corundum (Al<sub>2</sub>O<sub>3</sub>), interstitial Ta atom, M<sub>tot</sub> = 2 μ_B at q = -1, M<sub>tot</sub> = 1 μ_B at q = -2, metastable state at q = -1 | HSE06 + one-dimensional multiphonon theory (remark: one charge is never the lowest (negative U); such values missed their lab check badly, and real capture can be far faster) | electron-capture cross section of the -1 charge state at 300 K, direct multiphonon process 1.4e-19 cm² | electron-capture cross section of the -1 charge state at 150 K, direct multiphonon process 2.2e-20 cm² | electron-capture cross section of the -1 charge state at 450 K, direct multiphonon process 4.3e-19 cm² | electron trapping coefficient at 300 K via direct multiphonon emission, trap charge state -1 prior to capture 2.6e-12 cm³/s | activation energy of the electron capture cross-section near 300 K, charge state -1 0.07 eV